| crystal | symmetry | case | functional | remark | result | expt. |
|---|---|---|---|---|---|---|
| CsCl-type baria | Pm-3m | - | revTPSS | - | harmonic mean of the directional hole effective masses 0.863 mₑ | - |
| OsPbTi | Cmcm | - | DFT-PBEsol | - | ΔEf 0.3 eV/atom | - |
| Na4Ga3Ge | Pmm2 | - | DFT-PBEsol | - | density of states N(E) averaged over approximately EF ± 0.2 eV 0.527 states/eV per atom | - |
| InRu2Y3 | P4/mmm | - | hybrid DFT (HSE06) | - | compression modulus 92 GPa | - |
| CaTiH4 | R-3m | - | hybrid DFT (HSE06) | without LO-TO splitting | highest phonon wavenumber at q = 0 (without LO–TO splitting) 1503 cm^-1 | - |
| Ge2SSnTe2 | P-3m1 | - | DFT (r2SCAN) | - | length of lattice vector a 4.177 Å; lattice parameter c 10.26 Å; crystallographic density Dx 5.906 g/cm^3; average distance from each atom to its closest neighbor 2.905 Å; shortest Sn–X distance (X in the first shell) 3.135 Å; longest Sn bond length in the first coordination shell 3.135 Å | - |
| AuVSe2 | R-3m | at 15 GPa | DFT (r2SCAN) | - | density of states N(E) averaged over approximately EF ± 0.2 eV 0.360 states/eV per atom; Fermi-surface average of vF 4.102 10⁵ m/s | - |
| AlBN4Sc2 | Pm | - | hybrid DFT (HSE06) | - | computed lowest direct band-gap energy E_dir 3.278 eV | - |
| BGa2InSb4 | R3m | - | DFT (r2SCAN) | - | C33 126.8 GPa; C44 29.35 GPa; Poisson's ratio (Hill) 0.261; Vickers hardness predicted by an empirical model 4.781 GPa; longitudinal sound velocity vl (polycrystalline) 4.162 km/s; transverse sound velocity vt of the polycrystalline aggregate 2.368 km/s | - |
| Hf6NO | P-3 | - | hybrid DFT (HSE06) | - | computed bandgap 0.0 eV | - |
| Cu2InSb | P4/mmm | - | DFT (LDA) | doubtful: the cell is unstable against strain in DFT | C11 105.4 GPa; C12 124.2 GPa; C13 52.04 GPa; C33 181.0 GPa; C44 -7.76 GPa | - |
| Al2BaO6Zr | R32 | on the lattice of BaAl2TiO6 | DFT-PBEsol | - | harmonic mean of the directional hole effective masses 0.956 mₑ | - |
| Co2CrCuN | P4/mmm | - | SevenNet-l3i5 (machine-learned potential) | - | shear modulus (VRH average) 77.31 GPa; polycrystalline Young's modulus (Hill) 208.6 GPa; C11 386.3 GPa; C12 168.4 GPa; C13 122.5 GPa; C33 476.4 GPa | - |
| high tridymite (silicon(IV) oxide) | - | +3.6% shear strain between [1-100] and [0001] | LMBJ | - | me* 0.59 mₑ | SiO2 (amorphous): electron mass 0.5 m_e (film, tunnelling effective mass, thermally grown thin oxide, Fowler-Nordheim tunnelling) |
| BIn3N2P2 | P3m1 | - | vdW-DF2 | - | computed bandgap 0.0 eV | - |
| CrCu2GeSe4 | I-42m | -1.5% biaxial strain in the (001) plane | DFT-PBEsol | - | mean atomic volume 22 A^3/atom | - |
| GaIn3S4 | Cm | -2% biaxial strain in the (100) plane | rev-vdW-DF2 | - | mean atomic volume 25 A^3/atom | - |
| Cd4Hg2SSeTe4 | C222 | - | GAM | - | ΔEf -0.3 eV/atom | - |
| Co3Ru | P-6m2 | - | PBEsol+DMFT | - | max. long-lived d moment (PM state) 0.730 Bohr magnetons; largest instantaneous d-shell moment m_inst 1.613 Bohr magnetons; effective mass enhancement 1.915 | - |
| NTi2Zr | Cmmm | - | DFT-PBEsol | - | mean atomic volume 15 A^3/atom | - |
| Mg2Hg3Te5 | I-4m2 | -0.8% biaxial strain in the (001) plane | DFT (r2SCAN) | - | mean atomic volume 35 A^3/atom | - |
| CoIrScSn | F-43m | - | DFT-PBEsol | - | compression modulus 176 GPa | - |
| lithium orthophosphate (Li3PO4) | P-43m | - | DFT-PBEsol | - | onset energy of strong light absorption (abs. coeff. 10/μm) 6.832 eV; optical reflectance for 589 nm light 6.233 %; refractive index at a wavelength of 589 nm 1.665; k at 589 nm 0.000; refractive index at a wavelength of 193 nm 2.010; k at 193 nm 0.019 | Li3PO4 (lithiophosphate, Pmn21): refractive index 1.567 (at 589 nm, greatest principal value) |
| MgO2Zn | I4_1/amd | - | DFT (r2SCAN) | - | ΔEf -2.3 eV/atom | - |